Calculated properties

compound & space group & system & functional & remark & result \\
\hline
trigonal Al$_2$Fe$_3$Si & P-3m1, trigonal & - & GGA-PBEsol & - & lowest optical-branch frequency at the BZ center (negative for an imaginary mode) 214.8 1/cm \\
tetragonal AuLuP$_2$ & P4/nmm, tetragonal & - & MACE-MPA-0 (machine-learned potential) & - & lowest optical-branch frequency at the BZ center (negative for an imaginary mode) -247.2 1/cm \\
hexagonal Cu$_3$V & P6$_3$/mmc, hexagonal & - & SevenNet-0 (machine-learned potential) & - & lowest optical-branch frequency at the BZ center (negative for an imaginary mode) 99.64 1/cm \\
tetragonal AuBiPd$_5$ & P4/mmm, tetragonal & - & PET-MAD-S 1.6 (machine-learned potential) & - & lowest optical-branch frequency at the BZ center (negative for an imaginary mode) 72.49 1/cm \\
Ag4Zn2Sn2SOTe6 & Cm & - & MACE-MPA-0 (machine-learned potential) & - & lowest optical-branch frequency at the BZ center (negative for an imaginary mode) 31.68 1/cm \\
Co6PtGe4 & P3m1 & - & PET-OMat-S (machine-learned potential) & - & lowest optical-branch frequency at the BZ center (negative for an imaginary mode) 54.25 1/cm \\
Sr2ZnGeN & P21/m & - & HSE06 hybrid DFT & - & lowest optical-branch frequency at the BZ center (negative for an imaginary mode) 50.88 1/cm \\
PtLi8 & I4/mmm & - & PET-OMat-S (machine-learned potential) & - & lowest optical-branch frequency at the BZ center (negative for an imaginary mode) 120.7 1/cm \\
monoclinic C$_8$H$_4$Cl$_2$N$_2$ & C2/c, monoclinic & - & r2SCAN+D3(BJ) & - & lowest optical-branch frequency at the BZ center (negative for an imaginary mode) 38.29 1/cm \\
tetragonal Fe$_5$GeNb$_4$ & P4/mmm, tetragonal & - & MACE-MPA-0 (machine-learned potential) & - & lowest optical-branch frequency at the BZ center (negative for an imaginary mode) 62.71 1/cm \\
NiO & Fm-3m & +0.8% biaxial strain in the (001) plane & GGA-PBEsol & not the ground state; doubtful & lowest optical-branch frequency at the BZ center (negative for an imaginary mode) 309.0 1/cm \\
monoclinic CaO$_8$P$_2$Si & C2/c, monoclinic & - & MACE-MPA-0+D3(BJ) (machine-learned potential) & - & lowest optical-branch frequency at the BZ center (negative for an imaginary mode) 111.2 1/cm \\
Mn4Pd3Ni & I4/mmm & - & MACE-MPA-0 (machine-learned potential) & doubtful: it relaxed to a cell whose proportions differ from the given one's by over 8% & lowest optical-branch frequency at the BZ center (negative for an imaginary mode) 103.9 1/cm \\
orthorhombic CO$_2$ & Pnma, orthorhombic & at 4 GPa & PET-MAD-S 1.6+D3(BJ) (machine-learned potential) & - & lowest optical-branch frequency at the BZ center (negative for an imaginary mode) 65.51 1/cm \\
orthorhombic FeO$_8$Sn$_2$Ta & Immm, orthorhombic & - & GGA-PBEsol & not the ground state & lowest optical-branch frequency at the BZ center (negative for an imaginary mode) 61.98 1/cm \\
monoclinic Ag$_3$Cu$_4$Rh & P2/m, monoclinic & - & SevenNet-0 (machine-learned potential) & - & lowest optical-branch frequency at the BZ center (negative for an imaginary mode) 46.28 1/cm \\
WMo3CrC5 & Amm2 & - & PET-OMat-S (machine-learned potential) & - & lowest optical-branch frequency at the BZ center (negative for an imaginary mode) 113.3 1/cm \\
KMnC3N3 & Fm-3m & - & SevenNet-0 (machine-learned potential) & - & lowest optical-branch frequency at the BZ center (negative for an imaginary mode) -35.33 1/cm \\
monoclinic Cl$_6$Na$_2$Pu & C2/m, monoclinic & - & GGA-PBEsol & - & lowest optical-branch frequency at the BZ center (negative for an imaginary mode) 49.21 1/cm \\
orthorhombic C$_2$CdV$_5$ & Immm, orthorhombic & - & PET-OMat-S (machine-learned potential) & - & lowest optical-branch frequency at the BZ center (negative for an imaginary mode) 111.0 1/cm \\
rhombohedral As$_2$Ga$_2$In$_3$Sb$_3$ & R3m, rhombohedral & - & SevenNet-l3i5 (machine-learned potential) & - & lowest optical-branch frequency at the BZ center (negative for an imaginary mode) 24.39 1/cm \\
tetragonal Ag$_7$Cu & I4/mmm, tetragonal & - & r2SCAN meta-GGA & - & lowest optical-branch frequency at the BZ center (negative for an imaginary mode) 78.71 1/cm \\
rhombohedral LiO$_6$RhSi$_2$ & R3, rhombohedral & - & CHGNet 0.3.0 (machine-learned potential) & - & lowest optical-branch frequency at the BZ center (negative for an imaginary mode) 237.3 1/cm \\
monoclinic GaO$_8$ScTa$_2$ & Cm, monoclinic & - & MACE-MPA-0 (machine-learned potential) & - & lowest optical-branch frequency at the BZ center (negative for an imaginary mode) 72.09 1/cm \\
rhombohedral La$_2$O$_6$SnSr & R-3, rhombohedral & - & SG4 & - & lowest optical-branch frequency at the BZ center (negative for an imaginary mode) 114.8 1/cm; mean high-frequency relative permittivity 4.320; isotropically averaged refractive index n(λ → ∞) 2.079; optical anisotropy Δn (n$_e$ − n$_o$) -0.079 \\
LiNbRhGa & F-43m & - & GGA-PBEsol & - & lowest optical-branch frequency at the BZ center (negative for an imaginary mode) 191.7 1/cm; optical anisotropy Δn (n$_e$ − n$_o$) 0.000 \\
Li7Cu & Pmmm & - & GGA-PBEsol & - & lowest optical-branch frequency at the BZ center (negative for an imaginary mode) 50.91 1/cm \\
SbGa2NAs2 & Imm2 & - & MACE-MPA-0 (machine-learned potential) & - & lowest optical-branch frequency at the BZ center (negative for an imaginary mode) -31.68 1/cm \\
rhombohedral GeO$_4$Zn$_2$ & - & -1% uniaxial strain along [0001] & HSE06 hybrid DFT & - & lowest optical-branch frequency at the BZ center (negative for an imaginary mode) 68.14 1/cm \\
cubic LuMn$_6$Se$_8$ & Fm-3m, cubic & - & GGA-PBEsol & not the ground state & lowest optical-branch frequency at the BZ center (negative for an imaginary mode) 38.52 1/cm \\
rhombohedral Ba$_4$Se$_3$ & R-3m, rhombohedral & - & rev-vdW-DF2 & - & lowest optical-branch frequency at the BZ center (negative for an imaginary mode) 33.51 1/cm \\
FeCu3Ni3 & I4mm & - & EAM (force field) & - & lowest optical-branch frequency at the BZ center (negative for an imaginary mode) 81.79 1/cm \\